DFT results

| Compound | Space group | System | Functional | Remark | Result |
|---|---|---|---|---|---|
| Hf3O8Zr | P-1 | Nb_{Hf}, site 2i at 0.22 0.21 0.98 | r2SCAN with HSE06 band edges | further charges may be stable | no-phonon line energy for hole trapping by the defect in charge state 0 3.68 eV; reorganization energy for hole capture by the q = 0 defect 0.81 eV; ⟨ħω⟩ (h⁺ capture, initial q = 0) 79 meV; lower bound on the HR factor for hole capture at charge 0 10.2; vertical emission energy for radiative hole capture by the 0 state 2.87 eV; FWHM at 300 K of the luminescence from hole capture by a centre of charge 0 0.62 eV |
| rhombohedral Bi2Se3 | R-3m | neutral Bi vacancy, Bi-rich | r2SCAN+rVV10 | - | formation energy E_f 2.88 eV |
| Na2Ca3B5O8(SO4)2(OH)2Cl | C2/c | Mg on Na's site, in the growth that favours it most | r2SCAN with HSE06 band edges | - | formation energy (EF = Eg/2) 1.76 eV |
| AlAs | - | (Be_{Al} + Va_{As}) complex | DFT (r2SCAN) | - | metastable trap level Et − Ev (+2/+1) 0.50 eV; metastable trap level Et − Ev (+1/0) 0.31 eV |
| Al2Cs3Sb3 | P21/m | H_{i}, in the growth that favours it most | r2SCAN+rVV10 with HSE06 band edges | - | formation energy (EF = Eg/2) 1.25 eV |
| orthorhombic N2OSi2 | - | Ni_{i} migration, neutral charge state | RPA+ on r2SCAN's orbitals | this method missed its lab check | migration energy Em parallel to [0 0 1] 0.62 eV |
| Be2Te3Zn (33-1) surface | Cc | outermost layer Be2Te3Zn, subsurface Be2Te3Zn, from the bulk band edges | hybrid DFT (HSE06) | - | ionization potential (IP) 5.64 eV |
| AuCuGa2O4 | P-6m2 | Si_{Ga}, in the growth that favours it most | r2SCAN with HSE06 band edges | further charges may be stable | defect formation energy at the valence band maximum (q = +1) 1.11 eV; defect formation energy at the valence band maximum (q = 0) 2.55 eV |
| Na2Nb2O21P6 (11-20) surface | P63/m | outermost layer 4 O, subsurface 2 O (out of P2O2), half a plane of O, 2 P (out of P2O2) and P4O, from the bulk band edges | hybrid DFT (HSE06) | - | ionization potential (IP) 11.46 eV |
| CsHgLiS2 | Cmme | Ba_{Cs}, in the growth that favours it most | r2SCAN+rVV10 with HSE06 band edges | - | defect formation energy at the valence band maximum (q = +1) -0.65 eV; defect formation energy at the valence band maximum (q = -1) 4.55 eV |
| monoclinic HfO2 | P21/c | (Sr_{Hf} + F_{i}) complex | PBE0 | Sr_Hf–F_i(-1) can rearrange into a lower defect; the host may rearrange around Sr_Hf–F_i(-1); Sr_Hf–F_i can rearrange into a lower defect | trap level Et − Ev (−1/−3) 2.62 eV |
| Cl2H6MgN2 | C2/m | O_{Cl}, in equilibrium with the phases into which the crystal would decompose | r2SCAN+rVV10 with HSE06 band edges | The perfect crystal gains by a distortion that a defect or a carrier set off in another calculation, so it is probably unstable at 0 K, and these numbers are for the undistorted form | defect formation energy at the valence band maximum (q = +1) 2.03 eV; defect formation energy at the valence band maximum (q = 0) 3.32 eV; defect formation energy at the valence band maximum (q = -1) 6.01 eV |
| Al3NiC3 | R-3m | randomly mixed alloy | DFT (r2SCAN) | - | average magnitude of the local Ni spin moment (atomic spheres) 0.28 μB |
| BxIn1−xP (x = 0.967) | P63mc | randomly mixed alloy | hybrid DFT (HSE06) | - | calculated bandgap 1.71 eV |
| B2C2Ca | I4/mcm | B_{C} | r2SCAN with HSE06 band edges | further charges may be stable | number of unpaired spins in charge state +2 1; number of unpaired spins in charge state 0 1; number of unpaired spins in charge state -1 0.00 |
| Si4Y5 | Pnma | dilute-limit Zr incorporation | DFT (r2SCAN) | it replaces Y | solution energy referenced to the solute chemical potential at saturation 0.21 eV; misfit volume ΔV -7.8 Å³ per solute atom; magnetic moment of the solute atom 0.6 μB |
| MgCd2ZnO4 | Imma | Li on Zn's site | r2SCAN with HSE06 band edges | further charges may be stable | trap level Et − Ev (0/−1) 0.17 eV; trap depth Ec − Et (0/−1) 1.75 eV |
| Tm4O4(BO3)Cl | P21/c | interstitial Cl | r2SCAN with HSE06 band edges | - | number of unpaired spins in charge state +1 0.00; number of unpaired spins in charge state 0 1; number of unpaired spins in charge state -1 0.00 |
| Tl2(IO3)3 | P-1 | Cl on O's site, site 2i at 0.41 0.2 0.41 | r2SCAN with HSE06 band edges | - | number of unpaired spins in charge state +1 0.00; number of unpaired spins in charge state 0 1; number of unpaired spins in charge state -1 0.00 |
| AgCuSe4SnZn | I-4 | Al_{Zn} | hybrid DFT (HSE06) | - | trap level Et − Ev (+1/0) 0.79 eV; trap depth Ec − Et (+1/0) 0.00 eV |
| PdxIr1−xSi (x = 0.75) | Pnma | randomly mixed alloy | DFT (r2SCAN) | - | mixing energy per atom (ΔE_mix) -30.8 meV/atom; interaction parameter Ω -0.328 eV per shared site; mass per unit volume 8.88 g/cc; unit-cell volume increase over the Vegard value -0.1 % |
| Ba3Hf2Se7 | Cmmm | - | hybrid DFT (HSE06) | - | calculated monolayer bandgap Eg 1.05 eV |
| AgGaGeS4 | I-4 | Va_{Ge} | hybrid DFT (HSE06) | - | trap level Et − Ev (+2/0) 0.66 eV; trap depth Ec − Et (+2/0) 2.41 eV; trap level Et − Ev (−3/−4) 2.49 eV; trap depth Ec − Et (−3/−4) 0.58 eV |
| AgAlP2S6 | Fdd2 | H_{i} | r2SCAN with HSE06 band edges | - | zero-phonon line for electron capture in charge state 0 1.83 eV; Franck–Condon shift for electron capture at charge 0 0.94 eV; average phonon energy ⟨ħω⟩ for electron trapping at a defect of charge 0 41 meV; classical NMP barrier (e⁻ capture, initial charge state 0) 0.21 eV; free-to-bound emission peak (radiative electron capture, initial q = 0) 0.89 eV; emission bandwidth at 300 K for electron capture by a center of charge 0 0.57 eV |